[r2SCAN+rVV10] Re3Se4Cl (P-1, No. 2): heat of formation = -0.57 eV/atom
[r2SCAN+rVV10] alpha-GeTe (R3m, No. 160): heat of formation = -0.04 eV/atom [measured: formation enthalpy -33.5 kJ/mol]
[r²SCAN] Al2RuO6 (P42/mnm, No. 136): heat of formation = -2.20 eV/atom
[r²SCAN] Hf11N12 (P-1, No. 2): heat of formation = -1.91 eV/atom
[r2SCAN+rVV10] Ge7MoTe16 (I-4, No. 82): heat of formation = 0.01 eV/atom
[r²SCAN] CaTh3As4 (Pm-3m, No. 221): heat of formation = -1.62 eV/atom
[r²SCAN] Sr7AgPd24O32 (Im-3, No. 204): heat of formation = -1.20 eV/atom
[r2SCAN+rVV10] Rb4OBr2 (I4/mmm, No. 139): heat of formation = -1.62 eV/atom
[HSE] Lu2Cu2O5 (Pna21): heat of formation = -2.35 eV/atom
[r2SCAN+rVV10] TiAl2 (Cmmm): heat of formation = -0.47 eV/atom
[r²SCAN] Cd15Be8ZrO24 (P1, No. 1): heat of formation = -1.84 eV/atom
[r²SCAN] MgGa2SnN4 (Pmn21): heat of formation = -0.56 eV/atom
[r²SCAN] LaAuBi2 (P4/nmm, No. 129): heat of formation = -0.72 eV/atom
[r²SCAN] Cs2CuNbS4 (Fddd, No. 70): heat of formation = -1.31 eV/atom
[r²SCAN] Pd4Cu5 (I4/mmm): heat of formation = -0.08 eV/atom
[r²SCAN] LaNbO4 (Cmc21, No. 36): heat of formation = -3.39 eV/atom
[r²SCAN] BaPdAs (P-6m2): heat of formation = -1.07 eV/atom
[r²SCAN] D022 TaAl3: heat of formation = -0.37 eV/atom [measured: formation enthalpy -95.3 kJ/mol (298 K, Knudsen effusion mass spectrometry)]
[r2SCANh] Zn7BeTi8N16 (P1, No. 1): heat of formation = -1.13 eV/atom
[r²SCAN] Ti3CP (Cmcm, No. 63): heat of formation = -1.15 eV/atom
[r²SCAN] ScCu6Si2 (P4/mmm, No. 123): heat of formation = -0.26 eV/atom
[r²SCAN] Sc11Os4 (Fm-3m, No. 225): heat of formation = -0.39 eV/atom
[r²SCAN] ordered PbCu2Cd0.5Zn0.5Se4 (P-42m, No. 111): heat of formation = -0.40 eV/atom
[HSE06+D3] Hg3BeTe4 (P-43m, No. 215): heat of formation = -0.23 eV/atom